hexagonal Dy$_{3}$FeGaS$_{7}$ (P6$_{3}$) | DFT-r2SCAN | mean on site force constant (Dy) 116 N/m | mean on site force constant (Fe) 71 N/m | mean on site force constant (Ga) 201 N/m | mean on site force constant (S) 124 N/m